First-principles data

At the r2SCAN level, the (1 1 1) surface of Ni$_7$As (space group Fm$\bar{3}$m) shows a surface energy of 1.73 J/m². At the r2SCAN level, the (0 6 1) surface of Al$_2$Mn$_3$B$_2$ (space group Cmmm) shows a surface energy of 1.70 J/m². At the r2SCAN level, the (1 0 0) surface of HfSi$_2$O$_6$ (space group C2/c) shows a surface energy of 1.12 J/m². According to r²SCAN+rVV10, the (100) surface of Sc4AsTe3 (space group I4/mmm) has a surface energy of 0.61 J/m². At the r2SCAN level, the (1 0 0) surface of AlGaAg$_2$S$_4$ (space group I$\bar{4}$) shows a surface energy of 0.80 J/m². At the r2SCAN level, the (1 1 0) surface of TcVHf (space group Imma) shows a surface energy of 3.02 J/m². According to r²SCAN+rVV10, the (1 1 $\bar{1}$) surface of Te$_{17}$Se$_{12}$ (space group P1) (remark: may be polar) has a surface energy of 0.22 J/m². At the r²SCAN+rVV10 level, the (20-1) surface of β-BiI (space group C2/m) shows a surface energy of 0.18 J/m².